Computed values

[revTPSS] TaZr2C3 (space group I4/mmm): density of states within about 0.2 eV of the Fermi level = 0.234 states/eV per atom
[r2SCAN meta-GGA] CrSi (space group P213), +3% biaxial strain in the (001) plane: density of states within about 0.2 eV of the Fermi level = 1.061 states/eV per atom, energy relative to the unstrained cell = 28.40 meV/atom, mean in-plane stress, positive in tension = 11.92 GPa
[GGA-PBEsol] V2Se5 (space group I4/mmm), at 3 GPa: density of states within about 0.2 eV of the Fermi level = 0.702 states/eV per atom
[GGA-PBE] NbMoO5 (space group Amm2), at 4 GPa: density of states within about 0.2 eV of the Fermi level = 0.258 states/eV per atom, spin polarisation near the Fermi level = 11.37 %, largest spin moment on one atom = 0.304 μB
[GGA-PBEsol] B1 yttrium antimonide: density of states within about 0.2 eV of the Fermi level = 0.146 states/eV per atom, Drude plasma energy (mean over directions) = 2.557 eV, resistivity times mean free path, ρλ (mean over directions) = 54.76 10⁻¹⁶ Ω m²
[r2SCAN meta-GGA] YIrC2 (space group Amm2): density of states within about 0.2 eV of the Fermi level = 0.218 states/eV per atom, mean Fermi velocity = 4.151 10⁵ m/s
[GGA-PBE] HfReS2Se2 (space group P-6m2), fixed MoReS2Se2 cell: density of states within about 0.2 eV of the Fermi level = 0.701 states/eV per atom, spin polarisation near the Fermi level = 7.16 %, largest spin moment on one atom = 0.201 μB
[GGA-PBE] Pb3GeSn2 (space group Imm2): density of states within about 0.2 eV of the Fermi level = 0.192 states/eV per atom
[GGA-PBE] KScNb2O6 (space group P4/mmm), at 10 GPa: density of states within about 0.2 eV of the Fermi level = 0.476 states/eV per atom
[r2SCAN meta-GGA] MoSiC2 (space group P-4m2): density of states within about 0.2 eV of the Fermi level = 0.684 states/eV per atom, mean Fermi velocity = 3.823 10⁵ m/s
[GGA-PBE] PtCu6Al (space group R-3m): density of states within about 0.2 eV of the Fermi level = 0.347 states/eV per atom
[r²SCAN+rVV10] K2TiWO6 (space group P4/mmm): density of states within about 0.2 eV of the Fermi level = 0.078 states/eV per atom
[GGA-PBE] Mn3Co3Pt2 (space group P4mm), -2.4% axial strain in the [110] direction (remark: not the ground state): density of states within about 0.2 eV of the Fermi level = 0.963 states/eV per atom, spin polarisation near the Fermi level = -29.05 %, largest spin moment on one atom = 3.424 μB, energy relative to the unstrained cell = 5.221 meV/atom, uniaxial stress, positive in tension = -5.622 GPa
[r2SCAN meta-GGA] NbRh (space group Pmma), +1.5% shear deformation between [010] and [100]: density of states within about 0.2 eV of the Fermi level = 0.947 states/eV per atom, mean Fermi velocity = 4.194 10⁵ m/s, energy relative to the unstrained cell = 0.605 meV/atom, shear stress = 0.829 GPa
[r2SCAN meta-GGA] TaW2 (space group Fmmm), (001) biaxial strain, ε = -0.75%: density of states within about 0.2 eV of the Fermi level = 0.428 states/eV per atom, mean Fermi velocity = 7.780 10⁵ m/s, energy relative to the unstrained cell = 2.475 meV/atom, mean in-plane stress, positive in tension = -3.312 GPa
[PBE+rVV10L] HfTaMoSi6 (space group P2): density of states within about 0.2 eV of the Fermi level = 0.286 states/eV per atom
[GGA-PBE] MnFe2Co (space group Pmmm), -0.75% axial strain in the [100] direction (remark: doubtful): density of states within about 0.2 eV of the Fermi level = 0.942 states/eV per atom
[r²SCAN+SOC] Mo2P3F3 (space group Cmmm): density of states within about 0.2 eV of the Fermi level = 0.391 states/eV per atom
[WC] TaNbC2 (space group Pmmn) (remark: doubtful): density of states within about 0.2 eV of the Fermi level = 0.332 states/eV per atom
[r²SCAN+D4] AuTlSe2 (space group I-4m2): density of states within about 0.2 eV of the Fermi level = 0.715 states/eV per atom, mean Fermi velocity = 4.065 10⁵ m/s
[GGA-PBE] W2IrPt (space group Pmm2): density of states within about 0.2 eV of the Fermi level = 0.508 states/eV per atom, mean Fermi velocity = 5.216 10⁵ m/s
[GGA-PBEsol] InBeAs (space group P63/mmc): density of states within about 0.2 eV of the Fermi level = 0.226 states/eV per atom
[GGA-PBEsol] rutile-type iridium oxide, at 4 GPa: density of states within about 0.2 eV of the Fermi level = 0.466 states/eV per atom, Drude plasma energy (mean over directions) = 3.975 eV, Drude plasma energy (in the basal plane) = 4.281 eV, Drude plasma energy (along c) = 3.279 eV, resistivity times mean free path, ρλ (mean over directions) = 11.76 10⁻¹⁶ Ω m², resistivity times mean free path, ρλ (in the basal plane) = 10.55 10⁻¹⁶ Ω m²
[SCAN] Pt4MgPb (space group P-6m2), at 10 GPa: density of states within about 0.2 eV of the Fermi level = 0.357 states/eV per atom